Simulation summary

[optB88-vdW] InBAsSb (P4/mmm): ΔHf = 0.75 eV per atom
[PET-OMat-S (machine-learned potential)] Pu2Pt2In (P4/mbm) (remark: not the ground state): ΔHf = -0.82 eV per atom
[LDA] Hf5Co (Cmmm) (remark: doubtful: it includes the strain energy of another functional's geometry): ΔHf = -0.05 eV per atom
[HSE06] YZrSbO6 (P-31m): ΔHf = -2.81 eV per atom
[SevenNet-0 (machine-learned potential)] RuCo4Ni3 (Pmm2): ΔHf = 0.08 eV per atom
[r2SCAN] In6O3N2 (C2/m): ΔHf = -0.49 eV per atom
[rVV10] HfSnS2Se2 (Cm): ΔHf = -0.89 eV per atom
[SCAN] ZrSiGe2 (Pmm2) (remark: doubtful: it includes the strain energy of another functional's geometry): ΔHf = 0.34 eV per atom